Density, by material and method

Tl4SnS4 (P21/c): calculated: HSE06 6.36 g/cm³; r2SCAN+rVV10 6.96 g/cm³ | measured: 6.9 g/cm³
β-TeO3: calculated: PBE 5.988 g/cm³; r2SCAN 6.32 g/cm³; PBEsol 6.241 g/cm³ | measured: 5.1 g/cm³; 5.08 g/cm³ (288 to 298 K); 5.07 g/cm³
Mo2Ni3P (P63/mmc): calculated: PBEsol 9.464 g/cm³; r2SCAN 9.34 g/cm³ | measured: 9.15 g/cm³ (MgZn2 type, X-ray density, X-ray diffraction)
Co(SCN)2 (C2/m): calculated: r2SCAN 2.44 g/cm³; r2SCAN+U+rVV10 2.52 g/cm³; rVV10 2.716 g/cm³ | measured: 1.955 g/cm³
sinhalite (MgAlBO4): calculated: r2SCAN 3.46 g/cm³; PBE0 3.46 g/cm³; HSE06 3.46 g/cm³ | measured: 3.48 g/cm³ (sinhalite, single crystal); 3.42 g/cm³ (sinhalite); 3.5 g/cm³ (sinhalite); 3.49 g/cm³ (sinhalite)
LiAlSi2O6 (C2): calculated: r2SCAN 2.43 g/cm³ | measured: 3.18 g/cm³ (spodumene)
SnHPO4 (P21/c): calculated: r2SCAN+rVV10 4.06 g/cm³ | measured: 4 g/cm³
α-As2Te3 (C2/m): calculated: PBE 5.73 g/cm³; r2SCAN 5.74 g/cm³; HSE06 5.85 g/cm³ | measured: 6.25 g/cm³ (monoclinic)